Computed values

At the PBEsol on r2SCAN geometries level, a vacancy of Ta in amorphous Ta50Si20N30 (mean over sites) (remark: not checked against measurements; a learned potential made the glass; sites were chosen for an easy hop of the host's atom) shows an E_f (vs. bulk Ta) of 1.68 eV.
At the hybrid DFT (HSE06) level, V_OH defect (one H inside an O vacancy) in a-In-Ga-Zn-O with In:Ga:Zn = 2:1:1 (mean over sites, Fermi level at the conduction band minimum, against ½O2 and ½H2) (remark: a learned potential made the glass; not checked against measurements) shows a defect formation energy E^f[X^q] for q = +1 of 3.07 eV.
According to RPBE//rev-vdW-DF2, CH2CH2CCCHCHC adsorbed on Ir(211) (remark: the same calculation in rev-vdW-DF2 missed its lab check) has a formation energy relative to CH4(g) and H2(g) of 8.50 eV.
According to hybrid DFT (HSE06), O interstitial in 5:1:6 (In:Ga:Zn) amorphous In-Ga-Zn oxide (at a site where it rests at charge 0 as a peroxide ion, with O bonded to Ga at 1.88 Å, In at 2.37 Å, and O bonded to Zn at 2.01 Å, Zn at 2.12 Å, In at 2.36 Å, Fermi level at the conduction band minimum, against ½O2) (remark: a learned potential made the glass; not checked against measurements, and a related check on crystals missed; one site in one model; includes a lasting rearrangement of the glass) has a defect formation energy E^f[X^q] for q = -2 of -0.44 eV.
According to rev-vdW-DF2, SiH3 adsorbed on Si-terminated C54-TiSi2(111) precovered with 17.6 Si per nm² (1.36 nm² cell) (remark: this method missed its lab check on clean surfaces; the surface itself rearranges; the layer rearranges into a lower form than its reference; the layer has a lower arrangement that the search missed; the search may have missed a lower arrangement of the layer) has a formation energy relative to SiH4(g) and H2(g) of -1.02 eV and a shift in adsorption energy vs. the clean surface (positive if weaker) of -0.62 eV.
At the rev-vdW-DF2 level, CH3C(O)O on Mo(321) (remark: this method missed its lab check) shows an E_form (ref. CH4(g), H2O(g), H2(g)) of -0.17 eV.
According to DFT (r2SCAN), low-density amorphous InGaZnO4 (mass density 5.24 g/cm³) containing an O_i defect (at a site where it rests at charge 0 as a peroxide ion, with O bonded to Ga at 1.86 Å, In at 2.18 Å, and O bonded to Zn at 2.02 Å, In at 2.18 Å, Fermi level at the conduction band minimum, against ½O2) (remark: a learned potential made the glass; not checked against measurements, and a related check on crystals missed; one site in one model) has a defect formation energy E^f[X^q] for q = 0 of 0.68 eV and a defect formation energy E^f[X^q] for q = -2 of -0.78 eV.
At the RPBE//rev-vdW-DF2 level, atomic H adsorbed on Al/Ir-terminated IrAl(110) precovered with 3.9 Al per nm² (1.02 nm² cell) (remark: the same calculation in rev-vdW-DF2 missed its lab check on clean surfaces) shows a ΔEf (vs. H2(g)) of -0.62 eV and a shift in adsorption energy vs. the clean surface (positive if weaker) of -0.11 eV.
According to optB88-vdW//rev-vdW-DF2, SiI3 adsorbed on Si-terminated ZrSi2(021) (axes c < a < b) (remark: the same calculation in rev-vdW-DF2 missed its lab check; some starts fell apart, so it may be short-lived) has an E_form (ref. HI(g), SiH4(g), H2(g)) of -3.62 eV.
At the optB88-vdW//rev-vdW-DF2 level, adsorbed CHNH2 on Al/Sc-terminated Al3Sc(111) (remark: the same calculation in rev-vdW-DF2 missed its lab check) shows an E_form (ref. CH4(g), NH3(g), H2(g)) of 0.63 eV.
According to optB88-vdW//rev-vdW-DF2, cyclo[C(CH3)CH2CH2CHCH] adsorbed on Sc/Si-terminated ScSi(010) (axes c < a < b) (remark: the same calculation in rev-vdW-DF2 missed its lab check; the program warned about an electronic state) has a formation energy relative to CH4(g) and H2(g) of 4.43 eV.
At the optB88-vdW//rev-vdW-DF2 level, W(CO)5 on W(110) (remark: the same calculation in rev-vdW-DF2 missed its lab check) shows a formation energy taking W(s), CH4(g), H2O(g) and H2(g) as the reference states of 4.40 eV.
According to RPBE//rev-vdW-DF2, atomic hydrogen on the silicon-terminated (112) face of tetragonal MoSi2 precovered with nitrogen at 7.3 atoms/nm² (1.24 nm² cell) (remark: the same calculation in rev-vdW-DF2 missed its lab check on clean surfaces; the surface itself rearranges; the layer has a lower arrangement that the search missed; may include a further rebuilding of the surface) has a ΔEf (vs. H2(g)) of -0.46 eV and a shift in adsorption energy vs. the clean surface (positive if weaker) of 0.02 eV.
At the HISS level, an H at an O vacancy site in amorphous Ga Zn oxide with Ga and Zn in the atomic ratio 1:2 (mean over sites, Fermi level at the conduction band minimum, against ½O2 and ½H2) (remark: a learned potential made the glass; not checked against measurements; some of its traps are shallow in r2SCAN, and may ionise in a larger cell) shows a defect formation energy E^f[X^q] for q = -1 of 4.30 eV.
At the RPBE//rev-vdW-DF2 level, atomic C adsorbed on Al/Ni-terminated NiAl(110) precovered with 8.5 CO per nm² (0.94 nm² cell) (remark: the same calculation in rev-vdW-DF2 missed its lab check on clean surfaces; the surface itself rearranges) shows a formation energy relative to CH4(g) and H2(g) of 3.52 eV and a shift in adsorption energy vs. the clean surface (positive if weaker) of 1.12 eV.
According to rev-vdW-DF2, CH3C(CH)CC(CH)CH3 adsorbed on Ru(10-11) (remark: this method missed its lab check) has a formation energy relative to CH4(g) and H2(g) of 4.38 eV.
At the r2SCAN+rVV10//rev-vdW-DF2 level, Ni(PF3) adsorbed on Ni/Si-terminated NiSi(010) (axes b < a < c) (remark: the same calculation in rev-vdW-DF2 missed its lab check) shows a formation energy taking Ni(s), HF(g), PH3(g) and H2(g) as the reference states of -3.70 eV.
At the hybrid DFT (HSE06) level, a peroxo species hosting self-trapped holes (charge state +2) in amorphous In-Ga-Zn-O (cation composition 1:1:2) (on atoms within a few Å of an O site at the top of the valence band, originally bonded to Ga at 1.84 Å, Zn at 1.91 Å, Zn at 1.97 Å, Fermi level at the conduction band minimum, against the perfect film) (remark: a learned potential made the glass; not checked against measurements, and a related check on crystals missed; one site in one model) shows a defect formation energy E^f[X^q] for q = +2 of 3.48 eV.
At the RPBE//rev-vdW-DF2 level, adsorbed PH2 on Al/Rh-terminated RhAl(110) (remark: the same calculation in rev-vdW-DF2 missed its lab check) shows a formation energy relative to PH3(g) and H2(g) of -1.22 eV.
According to DFT (r2SCAN), the nitrogen-on-oxygen substitutional defect in amorphous indium-gallium-zinc oxide (In:Ga:Zn molar ratio of 4:2:3) (at an O site originally bonded to Ga at 1.88 Å, Zn at 2.05 Å, Zn at 2.06 Å, In at 2.41 Å, Fermi level at the conduction band minimum, against ½N2 and ½O2) (remark: a learned potential made the glass; not checked against measurements, and a related check on crystals missed; one site in one model) has a defect formation energy E^f[X^q] for q = +1 of 5.49 eV and a defect formation energy E^f[X^q] for q = -1 of 3.51 eV.
According to optB88-vdW//rev-vdW-DF2, Mo((CH3)3CN)(N(CH3)2)2 adsorbed on Mo/N-terminated β-Mo2N(001) (remark: the same calculation in rev-vdW-DF2 missed its lab check) has a formation energy taking Mo(s), CH4(g), NH3(g) and H2(g) as the reference states of 3.22 eV.
At the optB88-vdW//rev-vdW-DF2 level, NH2NH adsorbed on Rh(111) precovered with 2.0 CH2CHCH2 per nm² (1.01 nm² cell) (remark: the same calculation in rev-vdW-DF2 missed its lab check on clean surfaces) shows a formation energy relative to NH3(g) and H2(g) of 0.74 eV and a shift in adsorption energy vs. the clean surface (positive if weaker) of 0.27 eV.
According to HISS, nitrogen vacancy near the Si4O5N2/Si(001) interface (1.9 Å into the amorphous Si4O5N2 from interface 2, at a site bonded to 3 Si, Fermi level at the VBM of Si, against N2 molecules) (remark: one site in one model; the defect moves or rebonds away from this site; not checked against measurements) has an E^f (q = +1) of 3.10 eV.
At the optB88-vdW//rev-vdW-DF2 level, COH adsorbed on the (111) facet of NiSi2 with Si as the terminating layer (remark: the same calculation in rev-vdW-DF2 missed its lab check) shows an E_form (ref. CH4(g), H2O(g), H2(g)) of 2.78 eV.